First-principles data

P at the Σ19 (116)[1-10] STGB in bcc Mo, 1 solute atom per 0.61 nm² by DFT (r2SCAN) (remark: only its sign was checked against measurements) => effect of solute on work of separation, per solute atom, Rice-Wang (positive = cohesion-enhancing, negative = embrittling), ground-state solute site on either fracture surface -0.86 eV, Δ(2γ_int), solute at its most stable site on either fracture surface -0.23 J m-2